First-principles data

Crystal & System & Functional & Remark & Result \\
\hline
B solute at the Σ9 (221)[1$\bar{1}$0] STGB in fcc Rh & interstitial solute, 4.62×10¹⁴ atoms/cm² & PBEsol + Landauer transport & the same calculation in r2SCAN missed its lab check on pure metals' clean boundaries; may not be converged & increase in resistance-area product over the clean boundary 0.066 fΩ m²; RA 0.473 fΩ m²; 1 − T̄ (T̄ = mean electron transmission probability) 51.5 %; Landauer conductance divided by cross-sectional area 1.088 ×10¹⁵ S/m² \\
C interstitial at the 48.9° asymmetric Σ51 (1 $\bar{4}$ 0)/($\bar{1}$0 $\bar{2}$ 7) grain boundary in bcc Mo & MLFF-screened site, rank 10 out of 123 counting from the most stable, areal solute concentration 0.81 atoms/nm² & LAK + Landauer transport & the same calculation in r2SCAN missed its lab check on pure metals' clean boundaries; the solute changed the boundary's structure & increase in resistance-area product over the clean boundary -0.009 fΩ m²; RA 1.06 fΩ m²; mean reflection coefficient for electrons arriving from the (1 $\bar{4}$ 0) grain 56.3 %; mean reflection coefficient for electrons arriving from the ($\bar{1}$0 $\bar{2}$ 7) grain 54.2 %; Landauer conductance divided by cross-sectional area 0.5226 ×10¹⁵ S/m² \\
S in fcc Cu (at the Σ5 (001) twist GB) & replacing Cu, 1.56 solute atoms per nm² & LAK + Landauer transport & the same calculation in r2SCAN missed its lab check on pure metals' clean boundaries; the solute changed the boundary's structure; may not be converged & increase in resistance-area product over the clean boundary 0.222 fΩ m²; RA 0.378 fΩ m²; 1 − T̄ (T̄ = mean electron transmission probability) 29.5 %; Landauer conductance divided by cross-sectional area 0.7785 ×10¹⁵ S/m² \\
S substituting for Ni at the Σ3 (112)[1-10] symmetric tilt grain boundary in CsCl-type NiAl & 1.24 solute atoms per nm² & r²SCAN + Landauer transport & this method missed its lab check on pure metals' clean boundaries; may not be converged & increase in resistance-area product over the clean boundary 0.248 fΩ m²; RA 0.539 fΩ m²; 1 − T̄ (T̄ = mean electron transmission probability) 36.1 %; Landauer conductance divided by cross-sectional area 0.6695 ×10¹⁵ S/m² \\
N-decorated (10$\bar{1}$1)[1$\bar{2}$10] symmetric tilt grain boundary in hcp Ru & interstitial solute, 2.53×10¹⁴ atoms/cm² & LAK + Landauer transport & the same calculation in r2SCAN missed its lab check on pure metals' clean boundaries & increase in resistance-area product over the clean boundary 0.181 fΩ m²; RA 0.468 fΩ m²; 1 − T̄ (T̄ = mean electron transmission probability) 43.2 %; Landauer conductance divided by cross-sectional area 0.9244 ×10¹⁵ S/m² \\
Co on the Ru site at the Σ3 (112)[1$\bar{1}$0] symmetric tilt grain boundary of CsCl-type RuAl & solute concentration per unit boundary area: 1.15 nm⁻² & LDA + Landauer transport & the same calculation in r2SCAN missed its lab check on pure metals' clean boundaries; the functionals differ widely on the added resistance; what a magnetic solute adds depends strongly on the functional; the functionals differ on the solute's moment; may not be converged & increase in resistance-area product over the clean boundary 0.052 fΩ m²; RA 0.670 fΩ m²; 1 − T̄ (T̄ = mean electron transmission probability) 47.8 %; Landauer conductance divided by cross-sectional area 0.7129 ×10¹⁵ S/m² \\
copper at a coherent Σ3 (111)[1$\bar{1}$0] twin boundary in face-centered cubic iridium & replacing Ir, 3.12 solute atoms per nm² & PBEsol + Landauer transport & the same calculation in r2SCAN missed its lab check on pure metals' clean boundaries; may not be converged & increase in resistance-area product over the clean boundary 0.212 fΩ m²; RA 0.308 fΩ m²; 1 − T̄ (T̄ = mean electron transmission probability) 37.1 %; Landauer conductance divided by cross-sectional area 1.203 ×10¹⁵ S/m² \\